Simulation summary

compound & case & functional & remark & result \\
\hline
zircon (ZrSiO4) & N interstitial defect & DFT (r2SCAN) & this charge state isn't settled & Bader charge on N for defect charge state q = +5 0.95 e; Bader charge on N for defect charge state q = +4 0.74 e; Bader charge on N for defect charge state q = +3 0.56 e; Bader charge on N for defect charge state q = 0 -0.80 e; Bader charge on N for defect charge state q = -1 -1.19 e \\
clean GaAs(111)A-2×2 & neutral N atom on As's site, 1.66 nm² cell & r2SCAN+rVV10 & - & Bader charge of the N atom (in the second atomic layer (a fourfold site)) -1.53 e; Bader charge of the N atom (in the second atomic layer (a threefold site)) -1.52 e; atoms-in-molecules charge of N, fourth atomic layer -1.51 e; Bader charge of the N atom in the sixth atomic layer -1.51 e \\